Simulation summary

Calculations on Mn2VO4 (space group C2/m) with r²SCAN yield an energy of the lowest non-ferromagnetic order relative to the ferromagnetic state of -33 meV per magnetic atom.